Relaxed structures from a DFT study of the reaction H2O2* → OOH* + H* on Ir(111) precovered with 2.9 PF3 per nm²

They can include metastable forms and reference structures, such as a clean host or a free molecule. Learned potentials proposed many of the starting structures, and made any amorphous part.

A slab (F9Ir96P3), relaxed in rev-vdW-DF2 with the first 64 atoms held:
108
Lattice="10.9144 0 0 -5.4572 9.4522 0 0 0 27.5" pbc="T T F"
Ir 1.364 0.788 6
Ir 4.093 0.788 6
Ir 6.822 0.788 6
Ir 9.55 0.788 6
Ir 0 3.151 6
Ir 2.729 3.151 6
Ir 5.457 3.151 6
Ir 8.186 3.151 6
Ir -1.364 5.514 6
Ir 1.364 5.514 6
Ir 4.093 5.514 6
Ir 6.822 5.514 6
Ir -2.729 7.877 6
Ir 0 7.877 6
Ir 2.729 7.877 6
Ir 5.457 7.877 6
Ir 0 0 8.228
Ir 2.729 0 8.228
Ir 5.457 0 8.228
Ir 8.186 0 8.228
Ir -1.364 2.363 8.228
Ir 1.364 2.363 8.228
Ir 4.093 2.363 8.228
Ir 6.822 2.363 8.228
Ir -2.729 4.726 8.228
Ir 0 4.726 8.228
Ir 2.729 4.726 8.228
Ir 5.457 4.726 8.228
Ir -4.093 7.089 8.228
Ir -1.364 7.089 8.228
Ir 1.364 7.089 8.228
Ir 4.093 7.089 8.228
Ir 0 1.575 10.456
Ir 2.729 1.575 10.456
Ir 5.457 1.575 10.456
Ir 8.186 1.575 10.456
Ir -1.364 3.938 10.456
Ir 1.364 3.938 10.456
Ir 4.093 3.938 10.456
Ir 6.822 3.938 10.456
Ir -2.729 6.301 10.456
Ir 0 6.301 10.456
Ir 2.729 6.301 10.456
Ir 5.457 6.301 10.456
Ir -4.093 8.665 10.456
Ir -1.364 8.665 10.456
Ir 1.364 8.665 10.456
Ir 4.093 8.665 10.456
Ir 1.364 0.788 12.684
Ir 4.093 0.788 12.684
Ir 6.822 0.788 12.684
Ir 9.55 0.788 12.684
Ir 0 3.151 12.684
Ir 2.729 3.151 12.684
Ir 5.457 3.151 12.684
Ir 8.186 3.151 12.684
Ir -1.364 5.514 12.684
Ir 1.364 5.514 12.684
Ir 4.093 5.514 12.684
Ir 6.822 5.514 12.684
Ir -2.729 7.877 12.684
Ir 0 7.877 12.684
Ir 2.729 7.877 12.684
Ir 5.457 7.877 12.684
Ir 5.458 0.009 14.916
Ir 1.38 2.359 14.896
Ir 4.104 2.353 14.914
Ir 6.81 2.351 14.91
Ir 9.551 2.355 14.898
Ir 0.012 4.728 14.887
Ir 2.737 4.736 14.912
Ir 5.46 4.727 14.891
Ir 8.185 4.723 14.896
Ir -4.094 7.102 14.911
Ir -1.357 7.098 14.896
Ir 1.379 7.085 14.91
Ir 4.091 7.08 14.911
Ir -5.446 9.436 14.909
Ir -2.732 9.442 14.911
Ir 2.731 9.445 14.892
Ir 0.005 1.589 17.074
Ir 2.724 1.588 17.066
Ir 8.222 1.572 17.07
Ir -1.349 3.929 17.07
Ir 1.357 3.922 17.065
Ir 4.113 3.937 17.07
Ir 6.842 3.949 17.071
Ir -2.698 6.271 17.07
Ir -0.009 6.287 17.073
Ir 5.483 6.278 17.066
Ir -1.346 8.637 17.068
Ir 1.381 8.659 17.066
Ir 4.084 8.675 17.067
Ir 5.473 1.572 17.295
Ir 2.741 6.293 17.305
Ir -4.08 8.658 17.295
P 5.49 1.564 19.451
P 2.73 6.271 19.46
P -4.092 8.674 19.451
F 5.106 0.246 20.217
F 2.035 0.423 20.215
F 6.827 1.879 20.211
F 4.553 2.557 20.231
F 1.78 5.275 20.215
F 4.058 5.935 20.23
F -3.405 7.501 20.237
F 2.346 7.581 20.239
F 5.447 8.675 20.214
